Calculated properties

With r2SCAN+U, we obtain for monoclinic La₅Ti₄O₁₅ (lanthanum titanium oxide) (space group P2₁/c) an elastic tensor component C46 of 6.5 GPa.

With DFT (r2SCAN), we obtain for Sr5Si4 (space group C2/m) (remark: metallic, and in good metals electrons carry most of the heat) a Pugh ratio (K/G) of 1.42, a longitudinal wave velocity of 4.60 km/s, a shear sound velocity of 2.77 km/s, an average speed of sound of 3.06 km/s, a θ_Debye of 295 K and a minimal lattice thermal conductivity (k_min) of 0.59 W/mK.

With DFT (r2SCAN), we obtain for Y6SbAs2P3 (space group C2/m) a mean atoms-in-molecules (AIM) basin volume for Y of 15.5 Å^3, a mean atoms-in-molecules (AIM) basin volume for Sb of 38.3 Å^3, a mean atoms-in-molecules (AIM) basin volume for As of 33.9 Å^3 and a mean atoms-in-molecules (AIM) basin volume for P of 32.0 Å^3.

Calculations on tetragonal NaCe₄S₅ (sodium cerium sulfide) (space group I4/m) with DFT (r2SCAN) yield a resistivity × MFP, worst axis of 31.7 ×10⁻¹⁶ Ω m² and a current spin polarization of -14 %.

Calculations on PdAuSb4 (space group P21/c) with DFT (r2SCAN) yield a Pd–Sb nearest-neighbor distance of 2.69 Å and an Au–Sb nearest-neighbor distance of 2.78 Å.

With DFT (r2SCAN), we obtain for orthorhombic La-Y-Ni compound LaYNi₂ (space group Amm2) a reflectivity at 450 nm of 54 %, a reflectivity at 550 nm of 55 %, a reflectivity at 633 nm of 54 % and a reflectivity at 650 nm of 54 %.

Calculations on orthorhombic SmTmS₃ (samarium thulium sulfide) (space group Pnma) with hybrid DFT (HSE06) (remark: 4f levels left out) yield a calculated Eg of 1.48 eV.

Calculations on hexagonal Ba-Au-Al compound Ba₄Au₉Al₁₃ (space group P-6m2) with DFT (r2SCAN) yield a Ba 5p orbital occupancy per atom of 5.9, a Ba 5p-band center vs. EF (occupied states) of -13.26 eV, an Au 5d orbital occupancy per atom of 9.6, an Au 5d-band center vs. EF (occupied states) of -5.48 eV, an Al 3p orbital occupancy per atom of 2.4 and an Al 3p-band center vs. EF (occupied states) of -3.33 eV.

Calculations on tetragonal Sc-Ga-Al compound ScGa₂Al (space group P4/mmm) with DFT (r2SCAN) yield a principal EFG component Vzz at the Sc site of -0.09 ×10²¹ V/m², an asymmetry parameter η of the Sc EFG tensor of 0.00, an unsigned quadrupole coupling constant (QCC) of Sc of 0.486 MHz, a maximum scandium nuclear quadrupole resonance (NQR) frequency of 0.104 MHz, a principal EFG component Vzz at the Ga site of 6.43 ×10²¹ V/m² and an asymmetry parameter η of the Ga EFG tensor of 0.53.

With DFT (r2SCAN), we obtain for cubic Zr-Pt compound ZrPt (space group Pm-3m) a real part of the relative permittivity at 633 nm of -12 and an imaginary part of the dielectric constant at a wavelength of 633 nm of 9.5.

Calculations on malayaite (CaSnSiO₅) with r2SCAN+SOC yield a valence-band spin splitting of 0.00 meV, a VB spin-splitting coefficient α of 0.00 eV Å, a CB spin splitting of 0.00 meV and a k-linear conduction-band spin-splitting coefficient of 0.00 eV Å.

With r2SCAN+SOC, we obtain for triclinic C₁₅H₁₅N₃O₂S (space group P-1) a valence-band spin splitting of 0.00 meV, a VB spin-splitting coefficient α of 0.00 eV Å, a CB spin splitting of 0.00 meV and a k-linear conduction-band spin-splitting coefficient of 0.00 eV Å.